Simulation summary

r2SCAN+rVV10 gives K2PdSb2 (Cmcm) a net magnetization of 0.00 Bohr magnetons per atom.

r2SCAN+rVV10 predicts that K6Pd3Br4Cl8 (Amm2) has a net magnetization of 0.00 Bohr magnetons per atom.

r2SCAN predicts that SrNiCu4 (Cmmm, No. 65) has a net magnetization of 0.00 Bohr magnetons per atom.

HSEsol predicts that YCu16Zn7AlSi7Te32 (Cm, No. 8) has a net magnetization of 0.00 Bohr magnetons per atom.

LDA gives Hf3ZrTi5 (P-62m, No. 189) a net magnetization of 0.00 Bohr magnetons per atom.

r2SCAN+rVV10 predicts that Li3InO3 (R-3, No. 148) has a net magnetization of 0.00 Bohr magnetons per atom.

r2SCAN predicts that CaLaAl2O5F (Pmma, No. 51) has a net magnetization of 0.00 Bohr magnetons per atom.

r2SCAN+rVV10 gives Ga2WN4 (R-3, No. 148) a net magnetization of 0.00 Bohr magnetons per atom.